Calculated properties

Compound, Space group, Method, Remark, Net magnetic moment [μB/atom]
Ba2ZnSe3, Pnma, DFT-r2SCAN, -, 0.0
ZrBe, Cmcm, DFT-r2SCAN, the magnetic order is undecided, 0.3
Ti2TcH2, I4/mmm, DFT-r2SCAN, -, 0.0
MgRuSb, P4/nmm, DFT-r2SCAN, -, 0.0
Rh2NbSn, I4/mmm, DFT-r2SCAN, the magnetic order is undecided, 0.1
AlSeBr, Pca21, r2SCAN+rVV10, -, 0.0
tetragonal BiOBr, P4/nmm, r2SCAN+D4, -, 0.0
SrGaSn, P63mc, DFT-HSE06, -, 0.0
LiNiH2, R-3m, DFT-r2SCAN, the magnetic order is undecided, 0.0
KCoTiO4, C2, r2SCAN+rVV10, -, 0.0
HfCuSiAs, P4/nmm, DFT-r2SCAN, -, 0.0
Nb3CAs, Cmcm, DFT-r2SCAN, -, 0.0
LiCaSb, Pnma, DFT-r2SCAN, -, 0.0
K2Zn6O7, C2/m, DFT-r2SCAN, -, 0.0
BiTeI, P3m1, r2SCAN+D4, -, 0.0
NdAuAs2, Pnma, r2SCAN+rVV10, 4f moments left out, 0.0
ZnSi2P3, Imm2, DFT-r2SCAN, -, 0.0
MgCdGeSe4, I-4, DFT-r2SCAN, -, 0.0
MnRh2H, I-4m2, DFT-r2SCAN, -, 0.0
SrHCl, P4/nmm, DFT-r2SCAN, -, 0.0
Rb2MoSe4, Pnma, r2SCAN+rVV10, -, 0.0
Sr2GeS4, P21, r2SCAN+rVV10, -, 0.0
ScSbTe, P4/nmm, r2SCAN+rVV10, -, 0.0
La3P2I, Immm, r2SCAN+rVV10, -, 0.0
LaOI, P4/nmm, optB86b-vdW, -, 0.0
cubic CsPbI3, -, r2SCAN+rVV10, -, 0.0
LiPd2Al4, R-3m, DFT-r2SCAN, -, 0.0
CsGeBr2Cl, Cmc21, r2SCAN+rVV10, -, 0.0
BeV2O6, C2, DFT-r2SCAN, -, 0.0
Cs2Cd6As5, R-3m, DFT-r2SCAN, -, 0.0
Hf2Zr2B2Cl3, R3m, optB86b-vdW, -, 0.0
Mg5BeP4, P-3m1, DFT-r2SCAN, -, 0.0